Formula & Symmetry & Functional & Result \\
\hline
VWCrMn & F-43m & r2SCAN meta-GGA & V-projected spin moment magnitude from a calculation with spin-orbit coupling 1.10 μ_B; W-projected spin moment magnitude from a calculation with spin-orbit coupling 0.38 μ_B; Cr-projected spin moment magnitude from a calculation with spin-orbit coupling 0.91 μ_B; Mn-projected spin moment magnitude from a calculation with spin-orbit coupling 1.16 μ_B; net spin moment μ_S from a spin-orbit calculation 0.29 μB per formula unit \\
Cu2VTe3 & P21/m & r²SCAN+rVV10 & V-projected spin moment magnitude from a calculation with spin-orbit coupling 1.74 μ_B \\
Sc6AlSn & P4/mmm & r2SCAN meta-GGA & Sc-projected spin moment magnitude from a calculation with spin-orbit coupling 0.53 μ_B; net spin moment μ_S from a spin-orbit calculation 4.39 μB per formula unit \\
orthorhombic Mn6Co5Pt & Immm, orthorhombic & r2SCAN meta-GGA & Mn-projected spin moment magnitude from a calculation with spin-orbit coupling 3.19 μ_B; Co-projected spin moment magnitude from a calculation with spin-orbit coupling 1.29 μ_B; Pt-projected spin moment magnitude from a calculation with spin-orbit coupling 0.29 μ_B; net spin moment μ_S from a spin-orbit calculation 25.26 μB per formula unit \\
tetragonal VCr3Pt12 & P4/mmm, tetragonal & r2SCAN meta-GGA & V-projected spin moment magnitude from a calculation with spin-orbit coupling 1.40 μ_B; net spin moment μ_S from a spin-orbit calculation 10.26 μB per formula unit \\
Gd2I5 & P21/m & r²SCAN+rVV10 & Gd-projected spin moment magnitude from a calculation with spin-orbit coupling 7.20 μ_B; net spin moment μ_S from a spin-orbit calculation 14.95 μB per formula unit \\
Tl2UTe3O12 & R-3m & r2SCAN meta-GGA & U-projected spin moment magnitude from a calculation with spin-orbit coupling 0.87 μ_B \\
K3Hg2IrO6 & C2/m & r2SCAN meta-GGA & Ir-projected spin moment magnitude from a calculation with spin-orbit coupling 0.74 μ_B \\
Pu(NO2)3 & R3m & r2SCAN meta-GGA & Pu-projected spin moment magnitude from a calculation with spin-orbit coupling 4.31 μ_B \\
CoPaF6 & R-3 & r²SCAN+U & Co-projected spin moment magnitude from a calculation with spin-orbit coupling 2.65 μ_B; Pa-projected spin moment magnitude from a calculation with spin-orbit coupling 0.76 μ_B; net spin moment μ_S from a spin-orbit calculation 3.94 μB per formula unit \\
monoclinic LiTlMn2Cl6 & C2/c, monoclinic & r²SCAN+U+rVV10 & Mn-projected spin moment magnitude from a calculation with spin-orbit coupling 4.32 μ_B \\
triclinic BaAg2OsCl8 & P-1, triclinic & r²SCAN+rVV10 & Os-projected spin moment magnitude from a calculation with spin-orbit coupling 1.00 μ_B \\
orthorhombic Cr2Co3Ir3 & Amm2, orthorhombic & r2SCAN meta-GGA & Cr-projected spin moment magnitude from a calculation with spin-orbit coupling 2.59 μ_B; Co-projected spin moment magnitude from a calculation with spin-orbit coupling 1.90 μ_B; Ir-projected spin moment magnitude from a calculation with spin-orbit coupling 0.51 μ_B; net spin moment μ_S from a spin-orbit calculation 1.42 μB per formula unit \\
monoclinic TlCo2Br6 & C2/c, monoclinic & r²SCAN+U+rVV10 & Tl-projected spin moment magnitude from a calculation with spin-orbit coupling 0.18 μ_B; Co-projected spin moment magnitude from a calculation with spin-orbit coupling 2.58 μ_B \\
monoclinic Na3PaCl7 & Cm, monoclinic & r²SCAN+rVV10 & Pa-projected spin moment magnitude from a calculation with spin-orbit coupling 0.85 μ_B; net spin moment μ_S from a spin-orbit calculation 0.93 μB per formula unit \\
cubic Ra2NiWO6 & Fm-3m, cubic & r²SCAN+U & Ni-projected spin moment magnitude from a calculation with spin-orbit coupling 1.74 μ_B \\
monoclinic GdNpCl6 & C2, monoclinic & r²SCAN+rVV10 & Gd-projected spin moment magnitude from a calculation with spin-orbit coupling 6.91 μ_B; Np-projected spin moment magnitude from a calculation with spin-orbit coupling 3.54 μ_B \\
TiTaFeIr & F-43m & r2SCAN meta-GGA & Ti-projected spin moment magnitude from a calculation with spin-orbit coupling 0.21 μ_B; Fe-projected spin moment magnitude from a calculation with spin-orbit coupling 2.09 μ_B; Ir-projected spin moment magnitude from a calculation with spin-orbit coupling 0.18 μ_B; net spin moment μ_S from a spin-orbit calculation 1.64 μB per formula unit \\
tetragonal MnPt12Cu3 & P4/mmm, tetragonal & r2SCAN meta-GGA & Mn-projected spin moment magnitude from a calculation with spin-orbit coupling 4.03 μ_B; net spin moment μ_S from a spin-orbit calculation 4.51 μB per formula unit \\
triclinic Li2PuSnBr8 & P-1, triclinic & r²SCAN+rVV10 & Pu-projected spin moment magnitude from a calculation with spin-orbit coupling 3.85 μ_B \\
orthorhombic La3AgSn2 & Pnma, orthorhombic & r2SCAN meta-GGA & La-projected spin moment magnitude from a calculation with spin-orbit coupling 0.22 μ_B; net spin moment μ_S from a spin-orbit calculation 1.91 μB per formula unit \\
monoclinic Ag2PbGaF8 & P2/m, monoclinic & r2SCAN meta-GGA & Ag-projected spin moment magnitude from a calculation with spin-orbit coupling 0.31 μ_B \\
trigonal Pd7Pt4Ag & P-3m1, trigonal & r2SCAN meta-GGA & Pt-projected spin moment magnitude from a calculation with spin-orbit coupling 0.11 μ_B; net spin moment μ_S from a spin-orbit calculation 1.29 μB per formula unit \\
tetragonal BaLaSb & I4/mmm, tetragonal & r²SCAN+rVV10 & La-projected spin moment magnitude from a calculation with spin-orbit coupling 0.39 μ_B; net spin moment μ_S from a spin-orbit calculation 0.82 μB per formula unit \\